First-principles data

- Heusler Co₂TiSi, double counting: fixed, bands: r2scan, kelvin: 600: r2SCAN+DMFT at 600 K with a fixed double counting, paramagnetic DMFT-calculated electronic gap of the paramagnet 0.0 eV